Simulation summary

linear response in r2SCAN run on lanthanum yttrium silicide (La3YSi8) (P-4m2), spin-orbit: if heavy finished: EPC constant λ = 0.57
r2SCAN run on pyrochlore lanthanum stannate(110) surface finished: surface energy = 1.86 J/m²
G0W0 from r2SCAN run on niobium trifluoride (Pm-3m) finished: G0W0 band narrowing at the Fermi level (r2SCAN starting point) = 22 %, occupied bandwidth from G₀W₀ on top of r²SCAN = 1.03 eV, quasiparticle residue Z_F at the Fermi surface in G₀W₀ starting from r2SCAN = 0.43
a model fitted to full electron-phonon transport (PBEsol, on bands fitted to HSE06's, with spin-orbit coupling) run on tungsten diselenide (P63/mmc) finished: highest direction-averaged hole power factor (PF), modeled by a fit to full matrix elements = 40 μW/(cm K²)
Meep, on r2SCAN+U with the gap of HSE06 run on Ni4Nb2O9 (Pbcn), gap: HSE06, wavelength: 193, period: 100, width: 30, height: 150 finished: wire-grid PER at 193 nm = 38.3 dB, optical transmission through the wire-grid polarizer (WGP) at 193 nm = 25 %
r2SCAN+U run on copper magnesium titanium oxide (Cu2MgTiO4) (P2/m) finished: D_calc = 4.81 g/cc, E_compound − E_competing phases = 18 meV/atom
Boltzmann equation in r2SCAN run on magnesium cadmium sulfide (MgCdS2) (P-4m2) finished: off-diagonal fraction κ_OD/κ_L at room temperature (BTE, r2SCAN) = 0.83 %, ratio of the largest to the smallest principal lattice thermal conductivity at room temperature calculated with r2SCAN = 1.3, lattice thermal conductivity along the least conductive direction at room temperature (r2SCAN) = 9.74 W m-1 K-1, mean fractional phonon linewidth ⟨Γ/ω⟩ at room temperature from r²SCAN = 1.3 %, r2SCAN BTE lattice thermal conductivity at room temperature, averaged over x, y and z = 11.96 W m-1 K-1
HSE06 run on Li3(O2)2 (P-6m2) finished: computed VBM–CBM gap = 0.70 eV
perturbation theory (r2SCAN) run on Mg3AsP (P3m1), temperature: 900, bands: hse06, carriers: electrons, doping: 19 finished: AMSET input high-frequency relative permittivity = 8.3
r2SCAN run on Sc3Zr2N5 (Immm) finished: net magnetization = 0.00 μB per atom
r2SCAN run on lanthanum titanium tungsten oxide (La4Ti2W7O27) (P321) finished: ΔH_f = -2.82 eV atom⁻¹
r2SCAN run on scandium monoselenide (P63/mmc) finished: net magnetization = 0.00 μB per atom
r2SCAN+rVV10 run on cesium bismuth antimonide (Cs2BiSb) (P21), temperature: 300 finished: lattice thermal conductivity κ_L in the c direction at room temperature from the phonon BTE with the r2SCAN functional = 0.20 W m-1 K-1
r2SCAN run on barium germanide (Ba2Ge) (Fm-3m) finished: D_calc = 4.47 g/cc, E_compound − E_competing phases = 37 meV/atom, cohesive energy per atom = 3.25 eV atom⁻¹
HSE06 run on Nd3O4F (R-3m) (remark: 4f levels left out) finished: computed VBM–CBM gap = 5.40 eV
r2SCAN run on HgAl2SiAs4(110) surface (Pmn21) finished: E_vac − E_VBM = 5.36 eV